First-principles data

## non-crystalline Ga-Zn oxide of metal composition Ga:Zn = 2:1, metal atom (of those within 4 Å) whose 1s level changes most at interstitial H (charge +1)
LAK ΔSCF on r2SCAN geometries results
remark: not checked against measurements; a learned potential made the glass; some sites include a lasting rearrangement of the glass
scatter (1σ) of the core-level Ga 2p binding-energy shift (over 19 sites where that is Ga): 0.33 eV
scatter (1σ) of the core-level Zn 2p binding-energy shift (over 13 sites where that is Zn): 0.34 eV